First-principles data

When Co3Fe [Pmm2] (-0.5% equibiaxial strain in (001)) is calculated with DFT (PBEsol), the largest Co–ligand distance in the first coordination shell is 2.486 angstrom and the lattice strain Δd/d0 of the (001) planes is 0.466 %.
When Co4NaKSe4 [C2/m] (+0.75% equibiaxial strain in (001)) is calculated with DFT (PBE), the largest Co–ligand distance in the first coordination shell is 2.362 angstrom and the lattice strain Δd/d0 of the (001) planes is -0.508 %.
We ran DFT (PBEsol) on Co4Ru2MoW [Amm2] and found that its largest Co–ligand distance in the first coordination shell is 2.675 angstrom.
We ran DFT (PBE) on Co2VTiSi2 [Pmc2_1] (+1.2% [001] uniaxial strain) and found that its largest Co–ligand distance in the first coordination shell is 2.839 angstrom and its average lateral strain is -0.333 %.
When InCo2Sb [P2_1] (-1.5% [001] uniaxial strain) is calculated with DFT (r2SCAN), the largest Co–ligand distance in the first coordination shell is 3.236 angstrom and the average lateral strain is 0.524 %.
When Co2Pt2GeSi3 [Pm] (-1.2% equibiaxial strain in (001)) is calculated with DFT (PBEsol), the largest Co–ligand distance in the first coordination shell is 2.974 angstrom and the lattice strain Δd/d0 of the (001) planes is 1.181 %.
We ran DFT (PBEsol) on CoNi2Si6 [Immm] (-1.5% uniaxial strain along [100]) and found that its largest Co–ligand distance in the first coordination shell is 2.296 angstrom and its average lateral strain is 0.444 %.
We ran DFT (PBE) on CoB [Pnma] (+1.2% [010] uniaxial strain) and found that its largest Co–ligand distance in the first coordination shell is 2.157 angstrom and its average lateral strain is -0.397 %.
When PdCo4 [Cmcm] (-1.5% [100] uniaxial strain) is calculated with DFT (PBE), the largest Co–ligand distance in the first coordination shell is 2.900 angstrom and the average lateral strain is 0.474 %.
When Mn3Fe9Co4 [Pmmm] (+0.75% uniaxial strain along [001]) is calculated with DFT (PBE), the largest Co–ligand distance in the first coordination shell is 2.462 angstrom and the average lateral strain is -0.271 %.
When W2CoFeO8 [P2] (+3% equibiaxial strain in (001)) is calculated with DFT (PBE), the largest Co–ligand distance in the first coordination shell is 2.247 angstrom and the lattice strain Δd/d0 of the (001) planes is -2.118 %.
When NiPtCoFe [Pmmm] (-2% equibiaxial strain in (001)) is calculated with DFT (PBE), the largest Co–ligand distance in the first coordination shell is 2.622 angstrom and the lattice strain Δd/d0 of the (001) planes is 1.966 %.